Simulation summary

DFT-PBEsol gives ZnCdSi2As4 [I-4] an energy of formation of -0.12 eV/atom. MACE-MPA-0 (machine-learned potential) gives Mg3La2Pd2 [C2/m] an energy of formation of -0.57 eV/atom. SevenNet-l3i5 (machine-learned potential) gives HfZr₃Ni₂Ge₂Si₂ [Cm] an energy of formation of -0.88 eV/atom. DFT-r2SCAN predicts that c-indium sesquioxide has an energy of formation of -1.85 eV/atom. In experiments on In2O3 (Ia-3), the formation enthalpy is -907.1 kJ/mol (298 K). DFT-PBEsol predicts that YScSe2O6F2 [Pm] has an energy of formation of -2.40 eV/atom. DFT (LDA) gives SnGe3S4Se2Te2 [Cm] (remark: doubtful: it includes the strain energy of another functional's geometry) an energy of formation of -0.18 eV/atom. SevenNet-0+D3(BJ) (machine-learned potential) gives Cd4Hg4Se2TeS5 [Cm] an energy of formation of -0.39 eV/atom. DFT-HSE06 predicts that chalcopyrite ZnSnAs2 [I-42d] has an energy of formation of -0.28 eV/atom. In the lab, it shows a formation enthalpy of -58.6 kJ/mol. BEEF-vdW predicts that Ti2TaMo3 [P4mm] (remark: doubtful: it includes the strain energy of another functional's geometry) has an energy of formation of -0.10 eV/atom. DFT-PBEsol predicts that Ta4Al2CN [P-3m1] has an energy of formation of -0.66 eV/atom. optPBE-vdW gives TiNi₂Cu [Pmmn] (remark: doubtful: it includes the strain energy of another functional's geometry) an energy of formation of -0.34 eV/atom. DFT-r2SCAN predicts that CaZrGe2O7 [C2] has an energy of formation of -2.71 eV/atom.